Calculated properties

r2SCAN+rVV10 predicts that a single Ag adatom on Nb(100) has a shortest interatomic distance to Nb at the equilibrium adsorption site (lowest in energy) of 2.92 angstrom, a vertical adatom height in the most favourable adsorption site, referenced to the clean surface's outermost atom of 1.96 angstrom, a Bader charge q in the most favorable site of -0.63 e and an absolute value of the Hirshfeld-projected spin moment on the adatom, most stable site of 0.00 μ_B.